Formula  System  Method  Remark  Reaction energy of the ligand's uptake [eV]
amorphous HfO$_{2}$ with 6.7×10¹⁴ F atoms/cm²  reaction Hf(CH3)* + F* + Al(CH3)3(g) → Hf(CH3)2* + AlF(CH3)2(g) at a top Hf atom (originally bonded to 5 F and 1 O), 1.19 nm² cell  HSE06-D3(BJ)//r²SCAN+rVV10  not checked against measurements; a state may be metastable; one patch of a glass that a learned potential made; the surface is metastable, as it has a lower form  0.53
amorphous AlF$_{3}$  reaction Al* + F* + SiH4(g) → AlH* + SiH3F(g) at a top Al atom (originally bonded to 5 F), 1.39 nm² cell  HSE06-D3(BJ)//r²SCAN+rVV10  not checked against measurements; one site of one small amorphous model  0.61
α-Al$_{2}$O$_{3}$ (0001), clean surface  reaction Al(Me2amd)* + H(Me2amd)(g) → Al(Me2amd)2* + H* (on O) (Me2amd = N,N'-dimethylacetamidinate) at a top Al atom (originally bonded to 3 O), 1.37 nm² cell  HSE06-D3(BJ)//r²SCAN+rVV10  not checked against measurements; a state may be metastable  -2.96
bare beta-Ga$_{2}$O$_{3}$(010)  reaction Ga(hfac)* + Hhfac(g) → Ga(hfac)2* + H* (on O) at a top Ga atom (originally bonded to 3 O), 1.37 nm² cell  r²SCAN+rVV10  not checked against measurements; a state may be metastable; crowded by its periodic images; the surface is metastable, as it has a lower form  -2.61
YF$_{3}$ surface with (010) orientation  reaction Y* + F* + Hacac(g) → Y(acac)* + HF(g) at a top Y atom (originally bonded to 8 F), 1.66 nm² cell  RPBE//r²SCAN+rVV10  not checked against measurements  0.75
fluorinated wurtzite ZnO(10$\bar{1}$0) with 11.9 F/nm²  reaction Zn* + F* + Htfac(g) → Zn(tfac)* + HF(g) (tfac = trifluoroacetylacetonate) at a top Zn atom (originally bonded to 4 F and 1 O), 1.34 nm² cell  HSE06-D3(BJ)//r²SCAN+rVV10  not checked against measurements; the surface is metastable, as it has a lower form  -0.30
fluorinated bixbyite In2O3(111), with 3.4 F per nm²  reaction In* + F* + HBr(g) → InBr* + HF(g) at a top In atom (originally bonded to 3 O and 3 F), 1.78 nm² cell  RPBE//r²SCAN+rVV10  not checked against measurements  -0.31
GaF$_{3}$(01$\bar{1}$2) carrying one additional GaF$_{3}$ formula unit  reaction Ga* + F* + SiCl4(g) → GaCl* + SiFCl3(g) at the added Ga atom (originally bonded to 6 F), 2.01 nm² cell  HSE06-D3(BJ)//r²SCAN+rVV10  not checked against measurements  -0.85
amorphous AlOF  reaction Al(Me2amd)* + F* + H(Me2amd)(g) → Al(Me2amd)2* + HF(g) (Me2amd = N,N'-dimethylacetamidinate) at a top Al atom (originally bonded to 4 F and 2 O), in a rebuilt form of the surface, 1.39 nm² cell  HSE06-D3(BJ)//r²SCAN+rVV10  not checked against measurements; a state may be metastable; one site of one small amorphous model  1.38
HfF$_{4}$ surface with (100) orientation  reaction Hf(acnac)* + F* + Hacnac(g) → Hf(acnac)2* + HF(g) (acnac = 4-iminopent-2-en-2-olate) at a top Hf atom (originally bonded to 6 F), 1.52 nm² cell  RPBE//r²SCAN+rVV10  not checked against measurements; a state may be metastable  1.78
bare bixbyite Y2O3(111)  reaction Y(HCOO)2* + HCOOH(g) → Y(HCOO)3* + H* (on O) at a top Y atom (originally bonded to 5 O), 1.94 nm² cell  rev-vdW-DF2//r²SCAN+rVV10  not checked against measurements; a state may be metastable  -1.57
F-terminated m-ZrO$_{2}$($\bar{1}$11) (18.0 F nm⁻²)  reaction Zr* + F* + H2(g) → ZrH* + HF(g) at a top Zr atom (originally bonded to already come out onto the surface, 6.4 Å from its site, and has 6 F), in a rebuilt form of the surface, 1.33 nm² cell  HSE06-D3(BJ)//r²SCAN+rVV10  not checked against measurements; includes a rearrangement of the surface; the surface has many rebuilt forms, and lower ones may exist; the surface is metastable, as it has a lower form  2.05
pristine rutile SnO$_{2}$(110)  reaction Sn(CH3COO)2* + CH3COOH(g) → Sn(CH3COO)3* + H* (on O) at a top Sn atom (originally bonded to 5 O), 1.29 nm² cell  r²SCAN+rVV10  not checked against measurements; a state may be metastable; sensitive to the slab's thickness  -1.10
F-terminated m-HfO$_{2}$($\bar{1}$11) (18.3 F nm⁻²)  reaction Hf(PMe3)* + PMe3(g) → Hf(PMe3)2* at a top Hf atom (originally bonded to already come out onto the surface, 6.3 Å from its site, and has 6 F), in a rebuilt form of the surface, 1.31 nm² cell  rev-vdW-DF2//r²SCAN+rVV10  not checked against measurements; a state may be metastable; the surface has many rebuilt forms, and lower ones may exist; the surface is metastable, as it has a lower form  -1.24
NiCl$_{2}$ surface with (10$\bar{1}$4) orientation  reaction Ni(CH3)* + Cl* + CH4(g) → Ni(CH3)2* + HCl(g) at a top Ni atom (originally bonded to 5 Cl), 1.44 nm² cell  RPBE//r²SCAN+rVV10  not checked against measurements; another spin state is close in energy; includes a rearrangement of the surface; its electronic state is in doubt  0.99
(100)-oriented β-ZrF$_{4}$ surface  reaction Zr* + TMEDA(g) → Zr(TMEDA)* (TMEDA = tetramethylethylenediamine) at a top Zr atom (originally bonded to 6 F), 1.54 nm² cell  HSE06-D3(BJ)//r²SCAN+rVV10  not checked against measurements  -1.84
HfF$_{4}$ surface with (100) orientation  reaction Hf(acac)* + F* + Sn(acac)2(g) → Hf(acac)2* + SnF(acac)(g) at a top Hf atom (originally bonded to 6 F), 1.52 nm² cell  RPBE//r²SCAN+rVV10  not checked against measurements; a state may be metastable  0.53
NiF2(110)  reaction Ni* + F* + Sn(acac)2(g) → Ni(acac)* + SnF(acac)(g) at a top Ni atom (originally bonded to 5 F), 1.20 nm² cell  rev-vdW-DF2//r²SCAN+rVV10  not checked against measurements  -0.87
clean hexagonal La$_{2}$O$_{3}$(0001) surface  reaction La* + CH3OH(g) → La(OCH3)* + H* (on O) at a top La atom (originally bonded to 6 O), 1.20 nm² cell  rev-vdW-DF2//r²SCAN+rVV10  not checked against measurements  -0.89
ZnF2(110) with one added ZnF2 unit  reaction Zn(CH3)* + F* + CH4(g) → Zn(CH3)2* + HF(g) at the added Zn atom (originally bonded to 5 F), 1.65 nm² cell  r²SCAN+rVV10  not checked against measurements; a state may be metastable  1.87
LaCl$_{3}$ surface with (10$\bar{1}$0) orientation  reaction La* + PMe3(g) → La(PMe3)* at a top La atom (originally bonded to 8 Cl), 1.96 nm² cell  HSE06-D3(BJ)//r²SCAN+rVV10  not checked against measurements  -1.44
LaF$_{3}$ surface with (0001) orientation  reaction LaH2* + F* + H2(g) → LaH3* + HF(g) at a top La atom (originally bonded to 9 F), 1.33 nm² cell  rev-vdW-DF2//r²SCAN+rVV10  not checked against measurements  2.27
InF3(01-12)  reaction In(C2H5)2* + F* + C2H6(g) → In(C2H5)3* + HF(g) at a top In atom (originally bonded to 6 F), 1.17 nm² cell  RPBE//r²SCAN+rVV10  not checked against measurements; a ligand is more a radical than an anion; a state may be metastable; electrons also move or pair; its electronic state is in doubt  2.91